Calculated properties

[r2SCAN] potassium thallium silver selenide (KTlAg6Se4) (Cm): mean electron mass = 0.27 m_e
[WC] ZnGePAs(11-20) (R3m), 6.0 Å thick film: work function = 5.11 eV